Computed values

When the (Al_Hf–W_Hf) defect complex in m-hafnium oxide (charge 0, spin 1/2, about C1 symmetry, nucleus: O with 1 W at 1.93 Å and 2 Hf at 2.16 Å, 1.93 Å from the atom with the most spin) is calculated with HSE, the ¹⁷O Fermi contact term is 3.24 MHz, the ¹⁷O dipolar hyperfine coupling T (A∥ = a_iso + 2T) is -5.79 MHz, the N↑ − N↓ in the atom's Voronoi cell is 0.033 electrons and the l = 1 component of the spin population in the atom's PAW sphere is 0.005 electrons.
When F on O's site next to Hf on Ge's site in α-quartz GeO2 (P3121) (charge 0, spin 1/2, about C1 symmetry, nucleus: O with 2 Ge at 1.74 to 1.77 Å, 1.77 Å from the atom with the most spin, the higher in isotropic coupling's size of 2 such) is calculated with r2SCAN on HSE06 geometries (remark: this charge is never the stable one; in a test radical the isotropic part was over 25% off the all-electron value), the ¹⁷O Fermi contact term is -74.2 MHz and the ¹⁷O dipolar hyperfine coupling T (A∥ = a_iso + 2T) is -24.2 MHz.
When Y on Hf's site next to interstitial H in HfSiO4 (I41/amd) (charge -1, spin 1/2, about C1 symmetry, nucleus: O with 1 Si at 1.64 Å and 2 Hf at 2.12 to 2.28 Å, 2.02 Å from the atom with the most spin) is calculated with DD-PBE0 on HSE06 geometries (remark: this charge is never the stable one), the ¹⁷O Fermi contact term is -37.7 MHz, the ¹⁷O dipolar hyperfine coupling T (A∥ = a_iso + 2T) is -13.5 MHz, the C_Q(¹⁷O) is -2.74 MHz and the N↑ − N↓ in the atom's Voronoi cell is 0.074 electrons.
When the (Al_Zr–W_Hf) defect complex in HZO (#7) (polar orthorhombic phase, Hf and Zr in alternate (001) planes, charge 0, spin 1/2, about C1 symmetry, nucleus: O with 1 W at 2.06 Å, 2 Zr at 2.12 to 2.24 Å, 1 Hf at 2.35 Å and 1 O at 2.37 Å, 2.06 Å from the atom with the most spin) is calculated with PBEsol on HSE06 geometries, the ¹⁷O Fermi contact term is 0.83 MHz, the ¹⁷O dipolar hyperfine coupling T (A∥ = a_iso + 2T) is -5.76 MHz, the C_Q(¹⁷O) is -2.86 MHz and the N↑ − N↓ in the atom's Voronoi cell is 0.044 electrons.
We ran DD-PBE0 on HSE06 geometries on the (Nb_Zr–Sr_Zr) defect complex in monoclinic zirconia (#14) (charge -2, spin 1/2, about C1 symmetry, nucleus: O with 1 Nb at 2.04 Å and 2 Zr at 2.08 to 2.14 Å, 2.04 Å from the atom with the most spin) and found that its ¹⁷O Fermi contact term is 3.18 MHz, its ¹⁷O dipolar hyperfine coupling T (A∥ = a_iso + 2T) is -3.57 MHz, its C_Q(¹⁷O) is -1.65 MHz and its N↑ − N↓ in the atom's Voronoi cell is 0.033 electrons.
When C on O's site next to Y on Al's site in α-Al2O3 (R-3c) (charge +3, spin 1/2, about C1 symmetry, nucleus: O with 4 Al at 1.84 to 2.00 Å, 2.57 Å from the atom with the most spin) is calculated with DD-PBE0 on HSE06 geometries, the ¹⁷O Fermi contact term is -9.92 MHz, the ¹⁷O dipolar hyperfine coupling T (A∥ = a_iso + 2T) is -5.36 MHz, the C_Q(¹⁷O) is 2.85 MHz and the N↑ − N↓ in the atom's Voronoi cell is 0.029 electrons.
When Be on Ga's site next to Ca on Ga's site in beta-Ga2O3 (C2/m) (charge -1, spin 1/2, on the Ga site with 4 O at a mean 1.84 Å and the Ga site with 6 O at a mean 2.00 Å, about C1 symmetry, nucleus: O with 1 Be at 1.73 Å, 1 Ga at 2.06 Å and 1 Ca at 2.33 Å, with the most spin) is calculated with r2SCAN on HSE06 geometries (remark: in a test radical the isotropic part was over 25% off the all-electron value), the ¹⁷O Fermi contact term is -94.7 MHz and the ¹⁷O dipolar hyperfine coupling T (A∥ = a_iso + 2T) is -117 MHz.
We ran r2SCAN on HSE06 geometries on the (N_O–Na_i) defect complex in α-quartz silica (charge -1, spin 1/2, about C1 symmetry, nucleus: O with 2 Si at 1.59 to 1.66 Å, 1.66 Å from the atom with the most spin) (remark: this charge is never the stable one; in a test radical the isotropic part was over 25% off the all-electron value) and found that its ¹⁷O Fermi contact term is -16.9 MHz and its ¹⁷O dipolar hyperfine coupling T (A∥ = a_iso + 2T) is -1.96 MHz.
We ran HSE on the (Sr_La–H_i) defect complex in hexagonal lanthanum oxide (#164) (charge -1, spin 1/2, about Cs symmetry, nucleus: O with 4 La at 2.34 to 2.45 Å and 1 H at 2.50 Å, 2.5 Å from the atom with the most spin, mean of 3 alike) (remark: this charge is never the stable one) and found that its ¹⁷O Fermi contact term is -10.6 MHz, its ¹⁷O dipolar hyperfine coupling T (A∥ = a_iso + 2T) is -8.62 MHz, its C_Q(¹⁷O) is -0.47 MHz, its EFG asymmetry (V_xx − V_yy)/V_zz is 0.54, its N↑ − N↓ in the atom's Voronoi cell is 0.047 electrons and its s-orbital spin population in the atom's PAW sphere is 0.002 electrons.
When N on O's site next to a vacancy of O in cubic Y2O3 (Ia-3) (charge +2, spin 1/2, about C1 symmetry, nucleus: O with 4 Y at 2.21 to 2.34 Å, 3.28 Å from the atom with the most spin) is calculated with PBEsol on HSE06 geometries, the ¹⁷O Fermi contact term is -1.47 MHz, the ¹⁷O dipolar hyperfine coupling T (A∥ = a_iso + 2T) is -2.76 MHz, the C_Q(¹⁷O) is -0.91 MHz and the N↑ − N↓ in the atom's Voronoi cell is 0.017 electrons.
When Ni_Ti in anatase (titanium dioxide) (charge +2, spin 1, about C2 symmetry, nucleus: O with 3 Ti at 1.91 to 2.00 Å, 2.72 Å from the atom with the most spin, mean of 2 alike) is calculated with DD-PBE0 on HSE06 geometries (remark: a lower, rearranged state exists), the ¹⁷O Fermi contact term is -3.65 MHz, the ¹⁷O dipolar hyperfine coupling T (A∥ = a_iso + 2T) is -3.60 MHz, the C_Q(¹⁷O) is -1.14 MHz and the N↑ − N↓ in the atom's Voronoi cell is 0.041 electrons.
When the (Ga_Mg–N_O) defect complex in magnesium oxide (charge -1, spin 1/2, about C4v symmetry, nucleus: O with 6 Mg at 2.08 to 2.14 Å, 4.91 Å from the atom with the most spin, mean of 4 alike) is calculated with PBEsol on HSE06 geometries (remark: this charge is never the stable one), the ¹⁷O Fermi contact term is -11.6 MHz, the ¹⁷O dipolar hyperfine coupling T (A∥ = a_iso + 2T) is -0.21 MHz, the C_Q(¹⁷O) is 0.31 MHz and the N↑ − N↓ in the atom's Voronoi cell is 0.003 electrons.